Calculated properties

Crystal  Case  Functional  Remark  Result
bcc Nb(110) / bcc W(110) junction  stack given from the bottom up, maximum strain 2.1%, parallel close-packed rows  r2SCAN  an idealized interface  interlayer spacing (between the lower Nb and the upper W) 2.27 Å; shortest Nb-W distance (between the lower Nb and the upper W) 2.79 Å
fcc Cu(111)/MnP-type PdSi(010) interface  bottom-up sequence, lattice matching 24:4 (surface cells), largest strain 1.4%, in-plane rotation of close-packed rows 5° per successive crystal  r2SCAN  an idealized interface  interlayer spacing (between the lower Cu and the upper PdSi) 2.11 Å; shortest Cu-Si distance (between the lower Cu and the upper PdSi) 2.25 Å; shortest Cu-Pd distance (between the lower Cu and the upper PdSi) 2.47 Å
the fcc Al(111) / one sheet of graphene / fcc Al(111) junction  listed from the bottom up, matched at 3:4:3 surface cells, strained by up to 0.2%, each crystal's close-packed rows turned from the last one's by 30° then 30°, the two leads twinned, taking the sheet's zigzag rows  r²SCAN+rVV10  an idealized interface  interlayer spacing (between the graphene and the upper Al) 3.69 Å; shortest C-Al distance (between the graphene and the upper Al) 3.75 Å
Ag(111)–Cu(111) junction of two fcc metals  bottom-up sequence, lattice matching 3:4 (surface cells), largest strain 0.3%, in-plane rotation of close-packed rows 30° per successive crystal  r2SCAN  an idealized interface  interlayer spacing (between the lower Ag and the upper Cu) 2.35 Å; shortest Ag-Cu distance (between the lower Ag and the upper Cu) 2.51 Å
fcc Cu(111) / D022 Al3Hf(112) junction  bottom-up sequence, lattice matching 15:3 (surface cells), largest strain 3%, in-plane rotation of close-packed rows 11° per successive crystal  r2SCAN  an idealized interface  interlayer spacing (between the lower Cu and the upper Al3Hf) 2.19 Å; shortest Cu-Al distance (between the lower Cu and the upper Al3Hf) 2.38 Å; shortest Cu-Hf distance (between the lower Cu and the upper Al3Hf) 2.51 Å
Ru(hcp)(0001) / TaN(NaCl-type)(111), 7 atomic planes, N-terminated / Ru(hcp)(0001)  layers given from bottom to top, coincidence supercell of 4:3:4 surface cells, strain ≤ 0.3%, close-packed directions rotated by 30° then 30° from one crystal to the next  r2SCAN  an idealized interface  interlayer spacing (between the lower Ru and the TaN) 1.96 Å; shortest Ru-N distance (between the lower Ru and the TaN) 2.10 Å; shortest Ru-Ta distance (between the lower Ru and the TaN) 2.88 Å
fcc Cu(111) / 1 atomic plane of rock-salt TiN(001) / fcc Cu(111) junction  bottom layer first, near-coincidence cell with 5, 3 and 5 surface unit cells, strain no more than 2.3%, twist angles between neighbouring crystals' close-packed directions θ1 = 14°, θ2 = 14°, parallel lead orientations (no twin)  r2SCAN  an idealized interface  interlayer spacing (between the lower Cu and the TiN) 2.35 Å; shortest Cu-N distance (between the lower Cu and the TiN) 2.15 Å; shortest Cu-Ti distance (between the lower Cu and the TiN) 2.50 Å
Mo/Ru/Mo structure with (110)-oriented bcc Mo on both sides of 4 monolayers of (0001)-oriented hcp Ru  layers given from bottom to top, coincidence supercell of 14:15:14 surface cells, strain ≤ 1.8%, close-packed directions rotated by 11° then 11° from one crystal to the next  r2SCAN  an idealized interface  interlayer spacing (between the Ru and the upper Mo) 2.27 Å; shortest Ru-Mo distance (between the Ru and the upper Mo) 2.43 Å